Computed values

Within DFT (r2SCAN), a near-interfacial H_i defect in the SiO$_2$-on-4H-SiC(11$\bar{2}$0) structure (d = 0.1 Å from interface 1 into a-SiO$_2$, bonding: 1 C (q = +1), 2 Si (q = -1)) (remark: one site in one model; its depth differs with its charge; the same calculation in HSE06 missed its lab check) is found to have a U_eff = E(q+1) + E(q−1) − 2E(q) at q = 0 of 0.64 eV. thermal ALD of Ir on Ir(111) using Ir(CH$_2$CHCH$_2$)$_3$ and CH$_3$OH (doses: 10 Pa for 2 s then 100 Pa for 10 s, with 5 s purges) was studied in a mean-field microkinetic model on rev-vdW-DF2 (worse than guessing on published processes) (remark: this model missed its lab check; the precursor already loosens a ligand as it lands; the model has no sink for the precursor's carbon, so any that stays limits growth; by-products leave only because the model's crowding weakens their binding; unlimited, CVD-like growth from an endless supply of gas, with solid C favoured), where its net areal density of Ir atoms added per cycle at 300 °C equals 0.20 atoms/nm². A complex of Se at a substitutional site and Au at a substitutional site in Si (M$_{tot}$ = 1 μ_B at q = 0, M$_{tot}$ = 0 μ_B at q = -1) was studied in HISS (remark: such barriers missed their lab check, and real ones can be far lower), where its classical electron trapping barrier from configuration-coordinate potential energy curves, defect charge 0 before capture equals 0.02 eV, its Marcus-theory energy barrier to electron capture, initial charge 0 equals 0.01 eV and its Marcus barrier for hole capture in charge state -1 equals 1.72 eV. The ligand transfer O* + WOF4 → O-WOF3* + F*, which hands F to a top Mo atom (originally bonded to 6 O) on pristine α-MoO$_3$(010) (simulation cell with a 1.29 nm² cross-section parallel to the surface) was studied in r²SCAN+rVV10 (remark: not checked against measurements; the slab may be too thin), where its initial-state adsorption energy E$_{ads}$ (negative values indicate binding) equals -0.68 eV, its reaction energy ΔE$_r$ from the isolated reactants to the product equals 0.12 eV and its reaction energy from the separated reactants to the product, at the best site found equals -0.06 eV. The etch step (*Ge)GeF3 + H2O(g) → *GeH + GeF3(OH)(g) (H2O breaking the last Ge-Ge back bond; once the site has reacted with 2 F2) on slab of Ge(110) whose top-layer atoms are each capped with one F (computational cell spanning 1.36 nm² in the surface plane) was studied in r²SCAN+rVV10 (remark: may include the relief of strain in an etched pit; other bonds change too), where its zero-point energy correction to the reaction energy from separated reactants to separated products equals -0.04 eV. An O atom (neighbours Ga at 1.90 Å (which has 4 O), Ga at 1.90 Å (4 O), Ga at 2.01 Å (5 O), Zn at 2.22 Å (5 O); 2.72 Å from the defect) at an O vacancy (charge +2; the missing O was bonded to 2 Ga and 1 Zn; nearest metals Zn at 2.4 Å, Ga at 2.5 Å, Ga at 2.8 Å, Ga at 2.9 Å and Zn at 3.3 Å) in amorphous Ga-Zn-O with Ga:Zn = 2:1 (1 eV line broadening, absolute energy scale set by the measured peak of ZnO) was studied in LAK with a full core hole on r²SCAN geometries (remark: such values missed their lab check; a learned potential made the glass), where its O K-edge absorption onset at a cross section of 0.25 Mb equals 532.75 eV, its center of gravity of the O K-edge absorption from 528 to 548 eV equals 538.79 eV, its O K-edge XAS peak position (1st of 4 peaks) equals 534.5 eV, its O K-edge XAS peak position (peak 2 of 4) equals 537.2 eV, its O K-edge photoabsorption peak location (no. 3 of 4) equals 539.4 eV and its E$_{peak}$ (O K-edge XAS, peak 4 of 4) equals 542.9 eV. A complex of P replacing Si and Hf replacing Si in β-Si$_3$N$_4$ in P6$_3$/m (global-minimum configuration found for each charge state) was studied in DFT (r2SCAN) (remark: not checked against measurements), where its relaxation volume at charge +1, Fermi level at the top of the valence band equals 8.9 Å^3, its V$_{rel}$ (q = +1, E$_F$ = CBM) equals 11.2 Å^3, its change in formation energy per unit tensile biaxial strain in the (001) plane for charge state +1 with the Fermi level at the valence band maximum equals -198 meV/%, its rate of change of the formation energy with uniaxial-stress tensile strain along [100], q = +1, Fermi energy at the valence band edge, lowest value over orientations equals -147 meV/% and its formation energy change per unit tensile strain under [100] uniaxial stress, highest value over orientations, q = +1, E$_F$ at the valence band maximum equals -11 meV/%. Within LC-ωPBE-D3(BJ)/SMD//B3LYP-D4, the cleavage of the Si-N bond in Si(NH$_2$)$_2$(OH)-NH$_2$ (Si3N4 cluster model) by aqueous HF in the presence of HCl (microsolvated by 3 additional H2O, c(preassociated etchant) = 1 mol/L, associative path) (remark: this method missed its lab check; ωB97M-V's Si-N barriers are far below those from measured etch rates) is found to have a ΔG‡(25 °C, largest rise from reactants or any earlier minimum) of 45.7 kJ/mol and a log10 of the per-bond transition state theory rate in s⁻¹ at 25 °C with 1 M preformed etchant complex of 4.8. Within LAK with a full core hole on r²SCAN geometries, an O atom (of a hydroxyl; neighbours In at 2.18 Å (which has 6 O), In at 2.29 Å (6 O), In at 2.56 Å (6 O); H at 0.975 Å; 0.97 Å from the defect) at interstitial H (charge +1; as a hydroxyl; nearest metals Zn at 2.5 Å, In at 2.6 Å, In at 2.7 Å, In at 2.9 Å and In at 3.1 Å) in amorphous In-Zn oxide (In:Zn = 5:1) (1 eV broadening, energy scale calibrated to ZnO's measured peak) (remark: not checked against measurements; a learned potential made the glass) is found to have an O K-edge XAS peak cross-section (1st of 3 peaks) of 1.01 Mb, an O K-edge absorption cross section at the 2nd of 3 peaks of 1.37 Mb and a σ$_{peak}$ (O K-edge XAS, peak 3 of 3) of 0.49 Mb. Within DFT (r2SCAN), Zr impurity in Nb$_2$N in P$\bar{3}$1m (chemical potentials bounded by the elemental phases or spontaneous vacancy formation, competing compounds not considered) (remark: this method missed its lab check) is found to have a Q (V_Nb mechanism, equilibrium, Nb-rich, from the most stable site) of 6.03 eV and an equilibrium activation energy Q for diffusion via Nb vacancies in the N-rich limit, measured from its lowest-energy site of 4.46 eV. An interstitial H atom in stibnite (Sb$_2$S$_3$) was studied in DD-RSH-CAM, where its nearest-neighbour H–S distance, charge state +1 equals 1.34 angstrom and its nearest-neighbour H–Sb distance, charge state -1 equals 1.74 angstrom. Within r²SCAN+rVV10, an O atom (in O3Ru; bonded to Ru, and to Si and Co of the surface) of reacted RuO4 (split into O3Ru (on Co and Si) and O (on Co and Si)) on clean CoSi$_2$(111) surface with Si–Co–Si trilayer termination (at a coverage of 0.91/nm²) (remark: other products may be lower) is found to have a r(O-Ru) of 2.02 angstrom, an O(adsorbate)-Si(surface) bond distance of 1.68 angstrom, an O(adsorbate)-Co(surface) bond distance of 1.90 angstrom and a vertical position with respect to the top non-H surface atom prior to adsorption of 1.1 angstrom. Within RPBE, a single Bi adatom at a square-microfacet (A-type) step on the Ru(0001) surface (remark: the same calculation in r2SCAN+rVV10 missed its lab check on metal adatoms) is found to have an adsorption energy at the step foot, relative to the free atom (negative = bound) of -4.373 eV. Fe on Si's site in 3C-SiC in F-43m (3C polytype, charge 0, spin 2, about C3v symmetry, nucleus: Si with 4 C at 1.86 to 1.89 Å, 3.09 Å from the atom with the most spin, mean of 6 alike) was studied in r²SCAN on HSE06 geometries (remark: may be spin-contaminated; the isotropic part lacks core polarization), where its isotropic hyperfine constant a(²⁹Si) equals -5.95 MHz and its A$_{dip}$(²⁹Si) (A∥ = A$_{iso}$ + 2A_dip) equals -0.79 MHz. Within HSE06 on r²SCAN geometries, an O atom (bonded to 4 Ga; 2.91 Å from the defect) at an O vacancy holding one H (charge +1; as H on metal; the missing O was bonded to 3 Ga; nearest metals Ga at 1.7 Å, Ga at 2.7 Å, Ga at 2.8 Å, Ga at 3.1 Å and Ga at 3.4 Å) in amorphous Ga-Zn-O with Ga:Zn = 5:1 (remark: such values missed their lab check; a learned potential made the glass) is found to have a C_Q(¹⁷O) of 3.13 MHz. A complex of a vacant N site and Ca replacing Al in AlN (charge +1, spin 1/2, about Cs symmetry, nucleus: Al with 4 N at 1.87 to 1.93 Å, 2.97 Å from the atom with the most spin, mean of 2 alike) was studied in hybrid DFT (HSE06) (remark: the sign means little, as η is near 1), where its e²qQ/h of ²⁷Al equals 3.50 MHz and its asymmetry parameter η equals 0.96. Mg on Al's site near the interface of amorphous Al2O3 on amorphous InGa3Zn2O8 (0.0 Å into the amorphous InGa3Zn2O8 from interface 1, at a site bonded to 5 O) was studied in HISS (remark: one site in one model; involves a charge at which the stack's own anions bond to each other; the same calculation in HSE06 missed its lab check), where its (+1/-1) charge transition level above the VBM of amorphous InGa$_3$Zn$_2$O$_8$ equals 1.45 eV. Within HISS, O interstitial in amorphous InGaZnO$_4$ (cooling rate 270 K/ps) (site that relaxes to a peroxide ion in charge state 0, with one O bonded to two Ga at 1.98 and 2.12 Å and the second O to two In at 2.09 and 2.22 Å, E$_F$ = E$_{CBM}$, μ referenced to ½O$_2$) (remark: a learned potential made the glass; not checked against measurements, and a related check on crystals missed; one site in one model; includes a lasting rearrangement of the glass) is found to have a ΔE$_f$ (charge -2) of -2.59 eV. the gas-phase dissociation V(NtBu)H3 → V(NtBu)H2 + H was studied in PBE0-D3(BJ)//ωB97X-D3(BJ) (remark: not checked against measurements), where its energy required to break the bond at T = 0 K equals 2.14 eV. Within r²SCAN+rVV10, the band of the rock of CH3 bonded to C (mixed with the wag of CH2 bonded to C and three Mo; C-C stretch of CH3 bonded to C; the higher in wavenumber of 2 such; one mode per cell) at the reacting site before the step Et* → CH2=CH2* + H* (earlier: Et is adsorbed alone) on clean Mo(110) (cell covering 1.1 square nanometres) (remark: such values missed their lab check in r2SCAN+rVV10) is found to have a harm. freq. of 1045 cm^-1 and a harmonic wavenumber after deuteration (H → D) of 766 cm^-1. Vacancy-assisted Ni migration in RhAl in Pm$\bar{3}$m (on the Al sublattice, in a pair with one Al vacancy) was studied in optB86b-vdW on r²SCAN geometries (remark: the same calculation in r2SCAN missed its lab check), where its Q at fixed vacancy concentration equals 2.89 eV. Within DD-PBE0 on HSE06 geometries, a complex of Zn replacing Al and Mg replacing Al in alpha-Al$_2$O$_3$ in R$\bar{3}$c (charge -1, spin 1/2, about C1 symmetry, nucleus: O with 3 Al at 1.82 to 1.96 Å and 1 Mg at 2.09 Å, 2.73 Å from the atom with the most spin) (remark: HSE06, which gave the structure, may spread the hole too far; the sign means little, as η is near 1) is found to have a C$_Q$(¹⁷O) of -1.79 MHz. A Zn atom (bonded to 5 O; 2.87 Å from the defect) at an O vacancy holding two H (charge +2; as one H on metal and a hydroxyl; the missing O was bonded to 2 Ga and 1 Zn; nearest metals Ga at 1.6 Å, Zn at 2.7 Å, Ga at 2.8 Å, Ga at 2.8 Å and Ga at 3.1 Å) in amorphous In-Ga-Zn oxide (In:Ga:Zn = 1:2:1) was studied in LAK on r²SCAN geometries (remark: such values missed their lab check; a learned potential made the glass), where its zinc-67 quadrupolar coupling C_Q equals -26.9 MHz. an extra Ga atom in amorphous WO3 (charge +3, mean over cells' lowest sites) was studied in DFT (r2SCAN) (remark: a learned potential made the glass), where its electrons lost by Ga according to Bader charge analysis equals 2.05 e and its spin moment of the whole cell (N↑ − N↓) equals 0.0 μB.